HSE06 hybrid DFT run on Gd3GaO6 in Cm finished: conduction-band effective mass = 0.43 mₑ
DFT-LDA run on LiAl2S3I in Cm, monoclinic (remark: doubtful) finished: conduction-band effective mass = 0.51 mₑ
r²SCAN+D3(BJ) run on HgGaI4 in P-1, triclinic (remark: doubtful) finished: conduction-band effective mass = 1.79 mₑ
DFT (PBEsol) run on PbMg2H6 in P4/mmm, tetragonal finished: conduction-band effective mass = 0.37 mₑ
HSE06 hybrid DFT run on LiZn2ScO4 in I-42m, tetragonal finished: conduction-band effective mass = 0.41 mₑ
HSE06 hybrid DFT run on Ag2HgSnS2Se2 in C2, monoclinic finished: conduction-band effective mass = 0.09 mₑ
DFT (PBEsol) run on MnNbVO6 in P1, triclinic (remark: doubtful) finished: conduction-band effective mass = 2.98 mₑ
DFT (PBEsol) run on Mg2Zn3STe4 in R3m, rhombohedral finished: conduction-band effective mass = 0.16 mₑ
HISS run on Ca2Na2SeTeF2 in P4mm finished: conduction-band effective mass = 0.33 mₑ
AM05 run on YScGa2O4Se2 in I4mm, tetragonal finished: conduction-band effective mass = 0.23 mₑ
DFT-LDA run on Ra3SrO4 in Cmmm, orthorhombic finished: conduction-band effective mass = 0.50 mₑ
rev-vdW-DF2 run on Mo2S3Te in Pm, monoclinic finished: conduction-band effective mass = 0.69 mₑ
r2SCAN meta-GGA run on La2Ga2Te3Se in Pm, monoclinic finished: conduction-band effective mass = 0.59 mₑ
r2SCAN meta-GGA run on Fr3HBrCl in C2/m, monoclinic finished: conduction-band effective mass = 0.44 mₑ
DFT (PBEsol) run on Cd5ZnS4Te2 in Cm, monoclinic finished: conduction-band effective mass = 0.09 mₑ
rev-vdW-DF2 run on Na2PbBr4 in Cmmm, orthorhombic finished: conduction-band effective mass = 0.52 mₑ
optB88-vdW run on Hf2ZrS2Se4 in C2/m (remark: doubtful) finished: conduction-band effective mass = 0.50 mₑ
PBEsol+U run on ZnHfO3 in R3c, rhombohedral finished: conduction-band effective mass = 0.39 mₑ
DFT-LDA run on CsKS in R-3m, rhombohedral finished: conduction-band effective mass = 0.56 mₑ
SG4 run on BaPbHf2O6 in Imm2 finished: conduction-band effective mass = 0.40 mₑ
r2SCAN meta-GGA run on In2GaAl2As5 in Imm2, orthorhombic finished: conduction-band effective mass = 0.08 mₑ
r²SCAN+rVV10 run on In4BiSb3S4 in P1, triclinic finished: conduction-band effective mass = 0.18 mₑ
DFT (PBEsol) run on KBeN in Cmce, orthorhombic finished: conduction-band effective mass = 0.40 mₑ
TASK run on Al2SSe2 in I41md, tetragonal finished: conduction-band effective mass = 0.38 mₑ
r2SCAN meta-GGA run on Lu5YO9 in P31m, trigonal finished: conduction-band effective mass = 0.44 mₑ
AM05 run on Pb7S2Se3Te2 in R3m, rhombohedral finished: conduction-band effective mass = 0.48 mₑ
r²SCAN+D3(BJ) run on SrSnP2O8 in C2/m, monoclinic finished: conduction-band effective mass = 0.63 mₑ
HSE06 hybrid DFT run on SnGe7Si4 in P1, triclinic (remark: doubtful) finished: conduction-band effective mass = 0.26 mₑ
DFT (PBEsol) run on Be3Zn3S4Te2 in P3m1, trigonal finished: conduction-band effective mass = 0.22 mₑ
GFN1-xTB (tight binding) run on TiSi3C4 in R3m, rhombohedral finished: conduction-band effective mass = 2.21 mₑ
TASK run on RbPbIrH6 in F-43m, cubic finished: conduction-band effective mass = 0.66 mₑ
r²SCAN+rVV10 run on Zn5S4Se in Imm2 finished: conduction-band effective mass = 0.18 mₑ